Calculated properties

Crystal & Symmetry & Theory & Result \\
\hline
niobium vanadium chloride (NbVCl$_{6}$) & Fm$\bar{3}$m & r2SCAN & density 2.583 g/cm³; average nearest-neighbor distance ⟨d$_{NN}$⟩ 2.410 Å; cell length a 9.715 Å; mean distance between the chlorine site and the 2 closest atoms 2.429 Å \\
intermetallic RuPtCuAl$_{3}$ & Pmm2 & PBEsol & density 7.512 g/cm³; average nearest-neighbor distance ⟨d$_{NN}$⟩ 2.455 Å; cell length a 4.013 Å; lattice parameter b 4.107 Å; unit-cell edge length c 5.909 Å; mean distance between the ruthenium site and the 10 closest atoms 2.776 Å \\